Calculated properties

When Ru2GeSi (P21) (-3% biaxial strain in the (001) plane) is calculated with DFT-PBEsol, the volume is 13.2 Å³ per atom.
When KLaHf2O6 (I-42m) is calculated with MACE-MPA-0 (machine-learned potential), the volume is 13.8 Å³ per atom.
When ordered Mg0.75Cd0.25O (Cm) is calculated with SevenNet-l3i5 (machine-learned potential), the volume is 12.7 Å³ per atom.
We ran DFT-PBEsol on Na3AsSe3 (P213) (under biaxial strain of +1.2% in the (001) plane) and found that its volume is 24.7 Å³ per atom.